* nitrogen incorporated in place of oxygen in an amorphous Ga-Zn-O network (Ga-to-Zn ratio of 2 to 1), charge +1, as N bonded to an O, with O bonded to Ga at 1.90 Å, Zn at 2.11 Å, and N bonded to Ga at 1.90 Å, Zn at 2.10 Å, Ga at 2.11 Å: r2SCAN (remark: a learned potential made the glass) O-N bond length 1.530 Å, highest harmonic wavenumber of the defect's atoms, with the host held 767 cm-1, Bader charge of that O -0.89 e, Bader charge of that N -0.91 e